First-principles data

formula	space group	theory	result
In2 S1 Se2	I4_1/amd	HSE	theoretical minimum vertical gap between the valence and conduction bands 1.48 eV
B1 N3 Sr3	P4/mmm	HSE	theoretical minimum vertical gap between the valence and conduction bands 1.35 eV; theoretical band gap in the presence of spin-orbit coupling 1.31 eV